{"formula": "β-Ga2O3", "sg": "#12", "case": "vacant oxygen site adjacent to a sulfur-for-oxygen substitution, on the O site with 3 Ga neighbours at a mean 1.91 Å and the O site with 4 Ga neighbours at a mean 2.01 Å, net spin 0 μB at charge +2 and 1 μB at charge +1, in a metastable form at charge +1", "xc": "HISS", "remark": "one charge is never the lowest (negative U); the host also self-traps holes; such barriers missed their lab check, and real ones can be far lower", "classical capture barrier from the configuration-coordinate curves (hole capture at charge +1) [eV]": 2.26}
{"formula": "α-cristobalite SiO2(101) surface with 4.9 single silanol groups per nm²", "case": "surface O atom (bonded to Si, and to Sb of the adsorbate; 0.4 Å below the adsorbate-free surface's top heavy atom) beside the adsorbed product of the step O-SbCl2* + Se(SiMe3)2 → O-SbCl(Se(SiMe3))* + SiMe3Cl (earlier: SbCl3 binds at O-H and loses Cl as HCl), coverage 0.61 per nm²", "xc": "r2SCAN on r2SCAN+rVV10 geometries", "remark": "the product may have lower forms; less sure, as electrons probably drifted into a level that the hole pulls down", "Bader charge of O (with the core hole, counting its charge) [e]": -0.86}
{"formula": "Os2Al3", "sg": "I4/mmm", "case": "free-standing 0.88 nm thick (110) film, 4 atomic layers, 300 K, current along [1-10]", "xc": "PBEsol on rescaled r2SCAN geometries", "remark": "not checked against measurements", "ballistic conductance per width (Fermi level shifted by -0.2 eV) [G₀/nm]": 7.09, "ballistic conductance per width (Fermi level shifted by -0.1 eV) [G₀/nm]": 8.66, "ballistic conductance per width (Fermi level shifted by +0.1 eV) [G₀/nm]": 5.95, "ballistic conductance per width (Fermi level shifted by +0.2 eV) [G₀/nm]": 4.95}
{"formula": "dissociation of adsorbed RuH2(PF3)4 into adsorbed RuH(PF3)4 and H on O-precovered Ru(0001) (7.5 O atoms per nm²)", "case": "1.59 nm² cell", "xc": "harmonic transition-state theory on rev-vdW-DF2", "remark": "this method missed its lab check on clean surfaces' barriers; an adsorbed state may be short-lived; it may split as it lands; may be too fast, as any rise to the separated fragments isn't counted", "log10 of the forward rate constant in s⁻¹ (200 °C)": 7.0, "log10 of the forward rate constant in s⁻¹ (300 °C)": 8.0, "log10 of the forward rate constant in s⁻¹ (400 °C)": 8.8}
{"formula": "decomposition of *HCOOH to *HCO and *OH on (CH3)3CN-modified Mo(110) ((CH3)3CN coverage 2.9 nm⁻²)", "case": "1.75 nm² cell", "xc": "harmonic transition-state theory on optB88-vdW//rev-vdW-DF2", "remark": "the same calculation in rev-vdW-DF2 missed its lab check on clean surfaces' barriers", "log10 of the forward rate constant in s⁻¹ (200 °C)": 10.5, "log10 of the forward rate constant in s⁻¹ (300 °C)": 11.0, "log10 of the forward rate constant in s⁻¹ (400 °C)": 11.3, "log10 of the backward rate constant in s⁻¹ (300 °C, per site at unit coverages)": -3.0}
{"formula": "reaction Rh(MeCp)(chd)* + O* → Rh(chd)* + cyclo[C(CH3)(O)CHCHCHCH]* on Rh(211) precovered with 7.9 O per nm²", "case": "1.78 nm² cell, chd: 1,3-cyclohexadiene", "xc": "rev-vdW-DF2", "remark": "the barrier may be too high, as the path starts above the reactants' lowest state; the layer rearranges into a higher form than its reference, and a lower one may exist; the barrier may be too low, as DFT didn't follow the whole path; DFT didn't follow the whole path", "Rh-C distance in the transition state (breaking bond) [Å]": 2.19, "C-O distance in the transition state (forming bond) [Å]": 2.14, "magnitude of the transition state's imaginary frequency (rigid slab) [cm-1]": 275, "net Bader charge on the adsorbate in the transition state [e]": -0.12, "zero-point correction to the forward barrier [eV]": 0.02}
{"formula": "monoclinic HfO2", "sg": "#14", "case": "yttrium-for-hafnium substitution adjacent to a niobium-for-hafnium substitution, charge -1, spin 1/2, about C1 symmetry, nucleus: Nb with 7 O at 2.00 to 2.26 Å, part of the defect and with the most spin", "xc": "PBEsol on HSE06 geometries", "net spin on the atom (in its Voronoi cell) [electrons]": 0.674}
{"formula": "Co substituting for Al at the coincidence interface of Al-terminated θ-CuAl2(001) with two sheets of graphene", "case": "substituting on the most open Al site, one solute atom per 1.08 nm², matched at 3:20 surface cells, rotated by 15°, graphene strained by 3.5% and -0.4%", "xc": "r2SCAN+rVV10", "remark": "not checked against measurements; an idealized interface, with no sites tried inside the graphene", "segregation energy from a substitutional site in bulk CuAl2 (negative if bound) [eV]": -0.09}